Q: What does PBEsol ΔSCF on r2SCAN geometries give for a C–Ge defect pair (C<sub>O</sub>–Ge<sub>Zr</sub>) in m-zirconia (charge -2, on the O site with 4 Zr at 2.15 to 2.27 Å, atom: Zr with 6 O at 2.07 to 2.29 Å and 1 C at 2.26 Å, 2.3 Å from the defect) (remark: such values missed their lab check, which had only other elements)?
A: The core-level Zr 3d binding-energy shift (relative to the perfect crystal) is -1.21 eV.